DFT results

formula  space group  system  method  remark  substitutional energy [eV]
orthorhombic Y3GaS6  Cmc21, #36  zinc dopant on a gallium site, site fraction 1/4  PET-OMat-S+D3(BJ) (machine-learned potential)  -  0.90
Y2BiO2  I4/mmm  Er substituting for Y, 1 in 10  r²SCAN  doubtful: it includes the strain energy of another functional's geometry  0.38
Mg2Y3Al  P-3m1  Cd substituting for Mg, 1 in 12  MACE-MPA-0 (machine-learned potential)  -  -0.49
rhombohedral Y8GaSe4S3  R-3m, #166  bromine dopant on a selenium site (site 2 of 2), site fraction 1/8  HSE06  -  1.61
Sc2HfP2  P4/mbm  Cl substituting for P, 1 in 16  HSE06  doubtful: it includes the strain energy of another functional's geometry  1.57
trigonal Zr3Ta2AlC2  P3m1, #156  zinc dopant on an aluminum site, site fraction 1/4  HSE06  -  0.81
tetragonal RuIr3  P4/mmm, #123  copper dopant on an iridium site (next to 8 Ir and 4 Ru), site fraction 1/24  GGA-PBEsol  -  0.75
hexagonal La3CuSiS7  P63, #173  bismuth dopant on a sulfur site (site 2 of 3), site fraction 1/14  HSE06  doubtful: it includes the strain energy of another functional's geometry  4.32
tetragonal dititanium carbide (Ti2C)  I41/amd, #141  vanadium dopant on a titanium site, site fraction 1/16  r²SCAN  -  0.51
tetragonal Ta3W4Cr  P4/mmm, #123  molybdenum dopant on a tungsten site (14-fold site), site fraction 1/16  optB86b-vdW  doubtful: it includes the strain energy of another functional's geometry  -0.06
tetragonal RbCaH2F  P4/mmm, #123  magnesium dopant on a calcium site, site fraction 1/6  r²SCAN  -  1.02
tetragonal AgCu2SbTe4  I-42m, #121  iodine dopant on a tellurium site, site fraction 1/20  r²SCAN  -  -0.18
LaY4In5  P4/mmm  Hf substituting for Y (site 1 of 2), 1 in 16  GGA-PBEsol  -  1.21
hexagonal Ta2V3Rh  P63/mmc, #194  titanium dopant on a tantalum site, site fraction 1/12  PET-OMat-S (machine-learned potential)  -  -0.04
MgC2  P42/mnm  Cu substituting for Mg, 1 in 16  HSE06  doubtful: it includes the strain energy of another functional's geometry  2.90
triclinic SiGe  P1, #1  gallium dopant on a silicon site (site 6 of 7), site fraction 1/14  PET-OMAD-S (machine-learned potential)  -  0.13
orthorhombic YCuMnTe3  Cmcm, #63  iron dopant on a manganese site, site fraction 1/6  rVV10  -  0.44
Hf2Nb2VC5  R-3m  Mo substituting for Nb, 1 in 8  r2SCAN+D3(BJ)  -  1.43
tetragonal CaPd6Bi  P4/mmm, #123  scandium dopant on a calcium site, site fraction 1/4  HSE06  -  -1.51
cubic V15Ru  Pm-3m, #221  iron dopant on a vanadium site (site 4 of 4), site fraction 1/30  OFR2  doubtful: it includes the strain energy of another functional's geometry  -0.44
trigonal Co2AlSi2  P-3m1, #164  antimony dopant on a silicon site, site fraction 1/18  LDA  doubtful: it includes the strain energy of another functional's geometry  1.71
hexagonal La5Si3O  P63/mcm, #193  sulfur dopant on an oxygen site, site fraction 1/4  r2SCAN+rVV10  -  1.72
tetragonal Si5GeSn4  I-4m2, #119  phosphorus dopant on a silicon site (site 3 of 3), site fraction 1/15  PET-MAD-S 1.6 (machine-learned potential)  -  0.02
MoSi2-type Ti2Pd  I4/mmm, #139  tungsten dopant on a titanium site, site fraction 1/18  optB86b-vdW  doubtful: it includes the strain energy of another functional's geometry  1.22